Computed values

With r2SCAN, we obtain for rhombohedral Ca3Mg7Al2 in R-3m a real part of the relative permittivity at 633 nm of -14 and an ε″(633 nm) of 15. With r2SCAN, we obtain for tetragonal TiTaNbRh in P4mm a real part of the relative permittivity at 633 nm of -7.4 and an ε″(633 nm) of 23. With r2SCAN, we obtain for Ta2RhAl3 in P63/mmc a real part of the relative permittivity at 633 nm of 1.6 and an ε″(633 nm) of 18. Calculations on rhombohedral V6Au in R-3 with r2SCAN yield a real part of the relative permittivity at 633 nm of -1.8 and an ε″(633 nm) of 25.